Calculated properties

crystal, case, method, remark, participation of the named motion in the band [%]
amorphous SiO2 with 4.1 OH per nm², "band of the umbrella of SiH3 bonded to O (one mode per cell) at the reacting site before the step O-H* + O-SiH3* → (O)2SiH2* + H2 (earlier: SiH3(NiPr2) binds at O-H and loses NiPr2 as HNiPr2), 1.5 nm² cell", r²SCAN+rVV10, "one small patch, and a learned potential made the glass", 68